Calculated properties

| crystal | system | theory | remark | result |
|---|---|---|---|---|
| gaseous Ta(O)H(OiPr)2 | name: hydridodiisopropoxooxotantalum | G0W0@ωB97X-D3(BJ)//ωB97X-D3(BJ) | not checked against measurements | EB of occupied level 19 (numbered from the HOMO, degenerate levels grouped) 26.3 eV; EB of occupied level 20 (numbered from the HOMO, degenerate levels grouped) 30.6 eV |
| gaseous PdCl2 | name: palladium dichloride | G0W0@ωB97X-D3(BJ)//ωB97X-D3(BJ) | not checked against measurements | EB of occupied level 19 (numbered from the HOMO, degenerate levels grouped) 25.1 eV |
| gaseous Mo(NtBu)2 | name: bis(tert-butylimido)molybdenum | G0W0@ωB97X-D3(BJ)//ωB97X-D3(BJ) | not checked against measurements; a ground state's spin is unsure | EB of occupied level 19 (numbered from the HOMO, degenerate levels grouped) 22.4 eV; EB of occupied level 20 (numbered from the HOMO, degenerate levels grouped) 26.3 eV |
| gaseous Fe(acac)3 | name: tris(acetylacetonato)iron | G0W0@ωB97X-D3(BJ)//ωB97X-D3(BJ) | not checked against measurements | EB of occupied level 19 (numbered from the HOMO, degenerate levels grouped) 14.0 eV; EB of occupied level 20 (numbered from the HOMO, degenerate levels grouped) 14.2 eV; EB of occupied level 21 (numbered from the HOMO, degenerate levels grouped) 14.3 eV; EB of occupied level 22 (numbered from the HOMO, degenerate levels grouped) 14.6 eV; EB of occupied level 23 (numbered from the HOMO, degenerate levels grouped) 14.6 eV; EB of occupied level 24 (numbered from the HOMO, degenerate levels grouped) 14.7 eV |
| gaseous W(CO)4(py) | name: tetracarbonyl(pyridine)tungsten | G0W0@ωB97X-D3(BJ)//ωB97X-D3(BJ) | not checked against measurements | EB of occupied level 19 (numbered from the HOMO, degenerate levels grouped) 17.5 eV; EB of occupied level 20 (numbered from the HOMO, degenerate levels grouped) 18.0 eV; EB of occupied level 21 (numbered from the HOMO, degenerate levels grouped) 18.4 eV; EB of occupied level 22 (numbered from the HOMO, degenerate levels grouped) 19.0 eV; EB of occupied level 23 (numbered from the HOMO, degenerate levels grouped) 21.8 eV; EB of occupied level 24 (numbered from the HOMO, degenerate levels grouped) 25.5 eV |